First-principles data

CaScSe2(10-10) (space group R-3m, no. 166), 5.7 Å slab by DFT-LDA => DOS near E_F (about ±0.2 eV) 0.876 states/eV per atom
VMo4Ge3(101) (space group I4/mcm, no. 140), 4.3 Å slab by r2SCAN meta-GGA => DOS near E_F (about ±0.2 eV) 0.514 states/eV per atom
CaAu2GaAl(100) (space group P4/nmm, no. 129), 4.3 Å slab by rev-vdW-DF2 (remark: doubtful) => DOS near E_F (about ±0.2 eV) 0.473 states/eV per atom
TaRu3, (0001) film, about 9 Å thick, with Co for the outermost Ru by HSE06 hybrid DFT (remark: doubtful: the cells may be in different spin or electronic states, so their differences needn't come from the stated change) => DOS near E_F (about ±0.2 eV) 0.465 states/eV per atom, spin polarization ratio near the Fermi energy 5.17 %, maximum site-projected spin moment 1.934 μ_B
CuAuO2(10-10) (space group P63/mmc, no. 194), 7.7 Å slab by r²SCAN+D4 => DOS near E_F (about ±0.2 eV) 0.417 states/eV per atom, maximum site-projected spin moment 0.000 μ_B
Mg8Ag2In(010) (space group Imm2, no. 44), 21.3 Å slab by optB86b-vdW => DOS near E_F (about ±0.2 eV) 0.386 states/eV per atom
HfWSi2C4(11-20) (space group P3m1, no. 156), 8.0 Å slab by DFT (PBEsol) => DOS near E_F (about ±0.2 eV) 0.171 states/eV per atom
Hf2AsP (space group P63/mmc), (11-20) surface, 7.4 Å film by DFT-LDA => DOS near E_F (about ±0.2 eV) 0.558 states/eV per atom
Y2ZrSb3 (space group I4/mmm) by SOGGA => DOS near E_F (about ±0.2 eV) 0.382 states/eV per atom
Ag2CuInSe4 (space group I-42m, no. 121) by rMS-RPBEl => DOS near E_F (about ±0.2 eV) 0.501 states/eV per atom
IrSi (space group P21/c) by DFT (PBEsol) => DOS near E_F (about ±0.2 eV) 0.094 states/eV per atom
PtAuBi2(11-20) (space group R-3m, no. 166), 8.0 Å slab by r²SCAN+rVV10 => DOS near E_F (about ±0.2 eV) 0.501 states/eV per atom
Sr2ZnGa2(010) (space group C2/m, no. 12), 4.7 Å slab by DFT (PBEsol) => DOS near E_F (about ±0.2 eV) 0.640 states/eV per atom
LiRuO3 (space group Pnma), (100) surface, 10.3 Å film by r2SCAN meta-GGA => DOS near E_F (about ±0.2 eV) 0.582 states/eV per atom
SrPd2InSn(100) (space group P4/nmm, no. 129), 7.0 Å slab by HSE06 hybrid DFT => DOS near E_F (about ±0.2 eV) 0.445 states/eV per atom
TiNbNi2Zn2 (space group P-3m1, no. 164) by DFT (PBEsol) => DOS near E_F (about ±0.2 eV) 0.427 states/eV per atom, polycrystalline shear modulus in the Voigt-Reuss-Hill approximation 77.17 GPa, polycrystalline Young's modulus (Hill) 201.4 GPa, elastic modulus C11 305.4 GPa, elastic modulus C12 128.2 GPa, elastic modulus C13 91.32 GPa
Hf2Sb (space group I4/mmm), (001) surface, 14.2 Å film by DFT (PBEsol) => DOS near E_F (about ±0.2 eV) 1.189 states/eV per atom
TaNb4Ga3(101) (space group I4/mcm, no. 140), 11.3 Å slab by GAM (remark: doubtful: the average over energy may be far from the value at the Fermi level itself, and can even change the other way) => DOS near E_F (about ±0.2 eV) 0.914 states/eV per atom
PdSnSe3 (space group P21/m, no. 11), 2D sheet, 1L by r²SCAN+D3(BJ)-ATM (remark: doubtful: the k-mesh, or the interpolation on it, may be too coarse) => DOS near E_F (about ±0.2 eV) 0.357 states/eV per atom
ZrIr2Zn (space group Fm-3m) by HSE06 hybrid DFT => DOS near E_F (about ±0.2 eV) 0.058 states/eV per atom
Fe5Si (space group P-3m1) by PBEsol+SOC => DOS near E_F (about ±0.2 eV) 0.792 states/eV per atom, maximum site-projected spin moment 2.326 μ_B, largest magnitude of the atomic orbital moment μ_L 0.044 μ_B
MnAuAg(110) (space group I4mm, no. 107), 9.4 Å slab by HSE06 hybrid DFT => DOS near E_F (about ±0.2 eV) 0.345 states/eV per atom, spin polarization ratio near the Fermi energy -15.94 %, maximum site-projected spin moment 4.607 μ_B
MnCo3(100) (space group I4/mmm, no. 139), 5.2 Å slab by HSE06 hybrid DFT => DOS near E_F (about ±0.2 eV) 0.197 states/eV per atom, spin polarization ratio near the Fermi energy 9.01 %, maximum site-projected spin moment 4.114 μ_B
VSn2Se6 (space group P-31m) by MS0 (remark: doubtful: the cells may differ in a second way, such as a distortion that only some of them made, so their differences needn't come from the stated change) => DOS near E_F (about ±0.2 eV) 0.353 states/eV per atom